Simulation summary

| crystal | symmetry | system | functional | remark | 50% accumulation frequency of the lattice thermal conductivity [THz] | phonon MFP at 50% thermal conductivity accumulation [nm] |
|---|---|---|---|---|---|---|
| 4H-SiC | - | Sb atom occupying a C lattice site (Sb_C), 4H, hex. C site, net charge +1, 1E+20 defects/cc, 300 K, relaxation-time approx., excl. free-carrier scattering | PBEsol (partly with r2SCAN force constants) + T-matrix and Boltzmann transport | the same calculation in r2SCAN missed its lab check on dopants that give free carriers; the defect's scattering is probably a little low; from a small supercell, whose images affect the defect strongly | 2.6 | 440 |
| corundum (Al2O3) | - | P atom occupying an Al lattice site (P_Al), uncharged defects at 1E20/cm3, 300 K, relaxation-time approx. | PBEsol (partly with r2SCAN force constants) + T-matrix and Boltzmann transport | the same calculation in r2SCAN missed its lab check | 4.1 | 47 |
| zincblende Ge0.5Si0.5 | - | N in an interstitial position (N_i), ordered structure, -1 charge state, defect concentration 1×10²⁰ cm⁻³, 300 K, RTA, electron-phonon scattering neglected | HSE06 (partly with r2SCAN force constants) + T-matrix and Boltzmann transport | the same calculation in r2SCAN missed its lab check on dopants that give free carriers; from a small supercell, whose images affect the defect strongly; the real, disordered material conducts heat much less well | 1.4 | 810 |
| zincblende InP | - | C atom occupying an In lattice site (C_In), defect charge +1, conc. 1E20 cm-3, temp. 300 K, relaxation-time approx., w/o free-carrier scattering | PBEsol (partly with r2SCAN force constants) + T-matrix and Boltzmann transport | the same calculation in r2SCAN missed its lab check on dopants that give free carriers; the defect's scattering is probably a little low | 1.0 | 500 |
| diamond-cubic Ge | - | substitutional Zn (Zn_Ge), defect charge -2, conc. 1E20 cm-3, temp. 300 K, relaxation-time approx., w/o free-carrier scattering | r2SCAN + T-matrix and Boltzmann transport | this method missed its lab check on dopants that give free carriers | 1.3 | 440 |
| ZnInGaO4 | R3m | Mg on In's site, ordered model, charge -1, no free-carrier scattering, 1e20 defects/cm³, 300 K, relaxation-time approximation | r2SCAN + T-matrix and Boltzmann transport | this method missed its lab check on dopants that give free carriers; the defect's scattering is probably a little low; the real, disordered material conducts heat much less well | 1.7 | 210 |
| zincblende GaAs | No. 216 | Sb atom occupying a Ga lattice site (Sb_Ga), defect charge +2, conc. 1E20 cm-3, temp. 300 K, relaxation-time approx., w/o free-carrier scattering | r2SCAN + T-matrix and Boltzmann transport | this method missed its lab check on dopants that give free carriers; the defect's scattering is probably a little low; the change in the bonds probably reaches beyond the atoms calculated | 1.6 | 210 |
| zincite (ZnO) | - | vacancy on the O sublattice, uncharged defects at 1E20/cm3, 300 K, relaxation-time approx. | r2SCAN + T-matrix and Boltzmann transport | this method missed its lab check; a lower structure may have been missed; this charge state may not be the stable one | 1.8 | 130 |